First-principles data

An O atom (bonded to 1 In and 3 Zn; 3.84 Å from the defect) at interstitial H (charge +1; as a hydroxyl; nearest metals Zn at 2.5 Å, Ga at 2.6 Å, In at 2.6 Å, Zn at 2.9 Å and In at 3.1 Å) in amorphous InGaZnO₄ quenched at 270 K/ps was studied in r2SCAN meta-GGA (remark: not checked against measurements; a learned potential made the glass; without the cell's charged background, about 0.2 eV higher per unit of positive charge; with the core hole its sign may differ), where its initial-state O 1s binding-energy shift (relative to its element's mean in the defect-free film) equals -0.51 eV and its initial-state O 1s binding-energy shift (relative to the same atom without the defect) equals -0.03 eV.